vdW-DF2 run on fergusonite LaNbO4 (C2/c), Se substituting for Nb, 1 in 4 finished: net magnetic moment of the simulation cell (spin only) = 1.001 Bohr magnetons, maximum site-projected spin moment = 0.236 Bohr magnetons
r2SCAN0 run on InAl4As2Sb3 (R3m), S substituting for As (site 1 of 2), 12.5% S (remark: doubtful) finished: net magnetic moment of the simulation cell (spin only) = 0.000 Bohr magnetons, maximum site-projected spin moment = 0.045 Bohr magnetons
DFT-r2SCAN run on ordered In₀.₂₅Al₀.₇₅P (No. 7), neutral P monovacancy (site 3 of 4), supercell size: 32 atoms finished: net magnetic moment of the simulation cell (spin only) = 1 Bohr magnetons, maximum site-projected spin moment = 0.086 Bohr magnetons
DFT-PBEsol run on lithium hexafluorohafnate (No. 162), neutral interstitial N atom, supercell size: 27 atoms (remark: doubtful: a missing or small moment may come from starting with too little spin, or none) finished: net magnetic moment of the simulation cell (spin only) = 1 Bohr magnetons, maximum site-projected spin moment = 0.487 Bohr magnetons
mBEEF run on ilmenite-type zinc metasilicate (No. 148), Ag at the Zn position, 1 out of 8 finished: net magnetic moment of the simulation cell (spin only) = 1 Bohr magnetons, maximum site-projected spin moment = 0.476 Bohr magnetons
r2SCAN-L run on orthorhombic copper germanate (No. 51), Se at the Ge position, 25% Se substitution (remark: not the ground state) finished: net magnetic moment of the simulation cell (spin only) = 4 Bohr magnetons, maximum site-projected spin moment = 0.666 Bohr magnetons
DFT-r2SCAN run on HgZn3S4 (R3m), neutral Zn vacancy (site 6 of 6), 48-atom cell (remark: doubtful: the moment doesn't fit the electron count, so bands are partly filled on this k-mesh) finished: net magnetic moment of the simulation cell (spin only) = 0.777 Bohr magnetons, maximum site-projected spin moment = 0.103 Bohr magnetons
DFT-r2SCAN run on wolframite-type zinc tungstate, Sn at the W position, 1 out of 4 finished: net magnetic moment of the simulation cell (spin only) = 2 Bohr magnetons, maximum site-projected spin moment = 0.727 Bohr magnetons
DFT-PBEsol run on magnesium indium selenide (No. 111), neutral Mg monovacancy, supercell size: 28 atoms finished: net magnetic moment of the simulation cell (spin only) = 2 Bohr magnetons, maximum site-projected spin moment = 0.330 Bohr magnetons
HSE12s run on WIrCo2 (Ama2), Mn substituting for Co (next to 6 Co, 2 Ir and 4 W), 1 in 16 (remark: doubtful) finished: net magnetic moment of the simulation cell (spin only) = 26.43 Bohr magnetons
DFT-r2SCAN run on Ba3SrNb2O9 (P-3m1), Se substituting for Nb, 1 in 4 finished: net magnetic moment of the simulation cell (spin only) = 1 Bohr magnetons, maximum site-projected spin moment = 0.178 Bohr magnetons
r2SCAN+rVV10 run on Ba₂ZnReO₆ (No. 225), neutral Re monovacancy, supercell size: 40 atoms (remark: doubtful: the moment doesn't fit the electron count, so bands are partly filled on this k-mesh) finished: net magnetic moment of the simulation cell (spin only) = 2.364 Bohr magnetons, maximum site-projected spin moment = 0.218 Bohr magnetons
DFT (LDA) run on γ-InSe (R3m), Pd substituting for In (site 2 of 2), 1 in 14 finished: net magnetic moment of the simulation cell (spin only) = 0.954 Bohr magnetons, maximum site-projected spin moment = 0.292 Bohr magnetons
EV93 run on Cs₂KRhF₆ (No. 225), Ba at the K position, 1 out of 4 finished: net magnetic moment of the simulation cell (spin only) = 0.999 Bohr magnetons, maximum site-projected spin moment = 0.279 Bohr magnetons
optPBE-vdW run on Ba₃VO₅ (No. 140), neutral Ba self-interstitial, supercell size: 36 atoms finished: net magnetic moment of the simulation cell (spin only) = 5.998 Bohr magnetons, maximum site-projected spin moment = 1.505 Bohr magnetons
DFT-PBEsol run on Sr₂In₄O₇N (No. 1), close dopant pair finished: net magnetic moment of the simulation cell (spin only) = 2 Bohr magnetons, maximum site-projected spin moment = 0.733 Bohr magnetons, binding energy Eb of the defect pair (negative for attraction) = -0.198 eV